Computed values

r²SCAN gives a (0001) slab of hexagonal TiNb$_3$S$_6$ (space group P6$_3$22, #182) a workfunction of 3.2 eV.
r²SCAN predicts that a (110) slab of tetragonal MnAl$_3$ (space group I4/mmm, #139) has a workfunction of 4.3 eV.
r²SCAN predicts that a (01-12) slab of trigonal MnNi$_2$Al$_3$ (space group P-3m1, #164) has a workfunction of 4.7 eV.
r²SCAN predicts that a (310) slab of monoclinic Ru$_2$O$_5$ (space group C2/c, #15) has a workfunction of 6.7 eV.
Measurements on ZrN (Fm-3m) find a work function of 3.9 eV. GGA-PBEsol predicts that a (10-10) slab of hexagonal zirconium nitride (space group P6$_3$/mmc, #194) has a workfunction of 4.0 eV.
r²SCAN predicts that a (11-21) slab of trigonal Cr$_2$Ru$_3$Al (space group P-3m1, #164) has a workfunction of 4.2 eV.
r²SCAN predicts that a (11-20) slab of trigonal Cr$_3$Al$_2$Ge (space group P-3m1, #164) has a workfunction of 4.6 eV.
r²SCAN gives a (100) slab of orthorhombic YOsAl (space group Imma, #74) a workfunction of 3.8 eV.
r²SCAN predicts that a (231) slab of tetragonal W$_4$Si (space group I4/m, #87) has a workfunction of 4.5 eV.
GGA-PBEsol gives the (110) surface of CuAl (space group P213) a workfunction of 4.4 eV.
r²SCAN gives the (110) surface of Mo3Mn (space group P4/nmm) a workfunction of 4.5 eV.
r²SCAN gives the (11-20) surface of AcCrGe3 (space group P63/mmc) a workfunction of 4.2 eV.